First-principles data

PBEsol predicts that CoIn2Ni in P4/mmm, no. 123 has a lattice parameter a of 3.109 Å, a length of lattice vector c of 6.113 Å, a density ρ of 9.759 g/cc, an average distance from each atom to its closest neighbor of 2.675 Å, a minimum distance from In to its nearest neighbors of 2.672 Å and a largest In–ligand distance in the first coordination shell of 2.683 Å. PBE gives InN3ScY in I4mm, no. 107 (-2% biaxial strain in the (100) plane) a volume of 13 A^3/atom.